Computed values

LaYGa2Al2 (P-3m1), (11-20) surface, 4.3 Å film
functional: r²SCAN
surface energy: 1.2 J/m²